Calculated properties

ZrHfO₄ [Pc], pair made of W substituting for Hf and Al substituting for Zr, polar orthorhombic phase, Hf and Zr in alternate (001) planes, charge 0, spin 1/2, about C1 symmetry, nucleus: O with 1 W at 1.97 Å, 1 Hf at 2.19 Å and 1 Zr at 2.26 Å, 1.97 Å from the atom with the most spin by HSE06 → isotropic ¹⁷O hyperfine constant A_iso 0.95 MHz, axial component of the ¹⁷O hyperfine tensor, (A∥ − A_iso)/2 -5.76 MHz, ¹⁷O quadrupolar coupling constant CQ 3.03 MHz, asymmetry of the EFG tensor 0.72, net spin within the atom's Voronoi cell 0.041 electrons, p-orbital spin population in the atom's PAW sphere 0.011 electrons